Computed values

CF2I2⁻(g) → CF2I⁻(g) + I(g); ωB97M-V//ωB97X-D3(BJ) (remark: not checked against measurements); dissociation energy at 0 K 1.09 eV